First-principles data

## the transition state of the gas-phase silylation RuF5 + SiHCl3 → Ru(SiCl3)F4 + HF, quartet path
ωB97X-D3(BJ) results
modulus of the imaginary frequency ω‡: 1365 cm⁻¹
length of the extra ruthenium-hydrogen bond connecting the two reaction partners: 1.80 Å
order of the additional ruthenium-hydrogen bond between the two reacting species from Mayer analysis: 0.25
overall charge on the first reactant's atoms by Hirshfeld (stockholder) partitioning: -0.21 e
spin density summed over the first reactant's atoms: 2.99

## amorphous indium zinc oxide with an atomic In:Zn ratio of 1:2, O atom (neighbours Zn at 1.91 Å (which has 4 O), Zn at 1.98 Å (5 O), In at 2.07 Å (6 O), Zn at 2.12 Å (5 O)), no defects, quench #2, broadening = 1 eV, energy calibrated to expt. ZnO peak
LAK with a full core hole on r2SCAN geometries results
remark: such values missed their lab check; a learned potential made the glass
oxygen K-edge XAS onset (0.25 Mb cross-section threshold): 532.06 eV
centroid energy of the O K-edge absorption spectrum between 528 and 548 eV: 538.62 eV
O K-edge XAS peak position (1st of 3 peaks): 533.7 eV
O K-edge absorption peak energy (2nd of 3 peaks): 537.2 eV
O K-edge photoabsorption peak location (no. 3 of 3): 539.3 eV